Calculated properties

thermal ALD of ZrAl3 on Al-terminated D023-ZrAl3(110) from Zr(N(CH3)2)4, then Al(N(CH3)2)3, then H2, doses: 10 Pa for 2 s then 100 Pa for 10 s then 100 Pa for 10 s, with 5 s purges; a mean-field microkinetic model on optB88-vdW//rev-vdW-DF2 (worse than guessing on published processes) (remark: this model missed its lab check; growth from the precursor alone may be false; the model has no sink for the precursor's carbon, so any that stays limits growth; saturation is unsure, as dense layers rebuild the surface; self-limited growth, with solid C favoured; the amount may depend on the film's assumed reach; the precursor alone deposits more if its residues can form a compound; growth that counts as self-limited may still rise with the dose); net Al growth per cycle (400 °C): 50 atoms/nm²; net Zr growth per cycle (400 °C): 16 atoms/nm²
thermal ALD of CuAl on Al/Cu-terminated η2-CuAl(001) (axes b < c < a) from Cu(dmap)2, then AlCl3, then H2, doses: 10 Pa for 2 s then 100 Pa for 10 s then 100 Pa for 10 s, with 5 s purges, dmap: 1-dimethylamino-2-propoxide; a mean-field microkinetic model on r2SCAN+rVV10//rev-vdW-DF2 (worse than guessing on published processes) (remark: this model missed its lab check; growth from the precursor alone may be false; the precursor already loosens a ligand as it lands; the model has no sink for the precursor's carbon, so any that stays limits growth; saturation is unsure, as dense layers rebuild the surface; no growth of CuAl; that may be false, as this functional puts deposition too far uphill); net Al growth per cycle (100 °C): 0.00 atoms/nm²; net Cu growth per cycle (100 °C): 0.092 atoms/nm²
thermal ALD of Al3Ti on Al-terminated Al3Ti(110) from TiCl4, then AlH3(N(CH3)3), doses: 10 Pa for 2 s then 100 Pa for 10 s, with 5 s purges; a mean-field microkinetic model on r2SCAN+rVV10//rev-vdW-DF2 (worse than guessing on published processes) (remark: this model missed its lab check; some by-products' volatility is assumed; saturation is unsure, as dense layers rebuild the surface; the cycles deposit an excess of the co-reactant's metal, off the film's composition, with solid TiN favoured; the amount may depend on the film's assumed reach; the co-reactant alone keeps depositing its own metal; not yet steady); net Al growth per cycle (300 °C): 380000 atoms/nm²
thermal ALD of Ni2Al3 on Al-terminated Ni2Al3(10-11) from Ni(tmeda)Cl2, then AlI3, then H2, doses: 10 Pa for 2 s then 100 Pa for 10 s then 100 Pa for 10 s, with 5 s purges, tmeda: tetramethylethylenediamine; a mean-field microkinetic model on r2SCAN+rVV10//rev-vdW-DF2 (worse than guessing on published processes) (remark: this model missed its lab check; the precursor already loosens a ligand as it lands; the model has no sink for the precursor's carbon, so any that stays limits growth; the precursor may be bound too weakly, as this method favours another spin; no growth of Ni2Al3; that may be false, as this functional puts deposition too far uphill); net Al growth per cycle (400 °C): 0.0075 atoms/nm²; net Ni growth per cycle (400 °C): 0.023 atoms/nm²